DFT results

Cs3Au2Cl in P4/mmm, no. 123 was studied in PBEsol, where its average high-frequency dielectric constant equals 4.755, its static refractive index n(0) averaged over directions equals 2.181 and its birefringence Δn (ne − no) equals -0.140.
NbCu5 in F-43m (on the lattice of ZrCu5) was studied in PBEsol, where its near-Fermi-level density of states (DOS, window half-width ≈ 0.2 eV) equals 0.522 states/eV per atom, its intraband plasma frequency ωp (isotropic average) equals 2.097 eV and its ⟨ρλ⟩ (orientational average) equals 25.52 10⁻¹⁶ Ω m².
Within PBEsol, YOs2Al2B in P4/mmm is found to have a V/N of 15.7 A^3/atom.
ordered Cd0.25Hg0.25Zn0.5Te in P-42m, no. 111 was studied in Stillinger-Weber (force field), where its C44 equals 19.75 GPa, its highest phonon frequency at q = 0 for the cell used in the calculation equals 260.9 cm-1, its VRH Poisson's ratio equals 0.329, its longitudinal wave velocity of the polycrystalline aggregate equals 3.353 km/s, its transverse elastic wave velocity in the polycrystal equals 1.692 km/s and its Debye temperature (elastic) equals 179.8 K.